DFT results

DFT-PBEsol predicts that a sheet of Sn4S5TeSe2 (remark: doubtful: it includes the strain energy of another functional's geometry) has an energy of mixing from Sn4S5Se3 and Sn4S5Te3 as such sheets of 1.245 meV/atom.